Simulation summary

compound, space group, functional, second-order elastic constant C11 [GPa], second-order elastic constant C12 [GPa], second-order elastic constant C13 [GPa], second-order elastic constant C33 [GPa], second-order elastic constant C44 [GPa], second-order elastic constant C14 [GPa]
layered LiRhO2, R-3m, r2SCAN, 274, 122, 75.2, 172, 40.5, -11.6